Calculated properties

baddeleyite (ZrO2), Ga dopant on a Zr site (Ga_Zr), charge +2, spin 3/2, about C1 symmetry, nucleus: Zr with 7 O at 2.02 to 2.29 Å, 2.29 Å from the atom with the most spin
functional: r2SCAN on HSE06 geometries
remark: a lower, rearranged state exists
quadrupole coupling eQVzz/h of ⁹¹Zr: -44.4 MHz
net spin on the atom (in its Voronoi cell): -0.024 electrons